DFT-HSE06 run on Au2ScInS4 [P2221], on the lattice of Ag2ScInS4 finished: average nearest-neighbor distance = 2.378 Å, ⟨dNN⟩ (Au site, 4-fold coordination) = 2.686 Å